Computed values

r2SCAN+U+rVV10 run on KMoCl6 [Cm] finished: electric field gradient (EFG) V_zz at potassium nuclei = 0.35 ×10²¹ V/m², K quadrupolar asymmetry parameter η_Q = 0.94, abs(C_Q) for K = 0.504 MHz, K NQR frequency ν_NQR (highest line) = 0.286 MHz, electric field gradient (EFG) V_zz at molybdenum nuclei = 10.9 ×10²¹ V/m², Mo quadrupolar asymmetry parameter η_Q = 0.04
r2SCAN meta-GGA run on hexagonal Rh₂SbTe [P6̄m2, hexagonal] finished: electric field gradient (EFG) V_zz at tellurium nuclei = 4.53 ×10²¹ V/m², Te quadrupolar asymmetry parameter η_Q = 0.00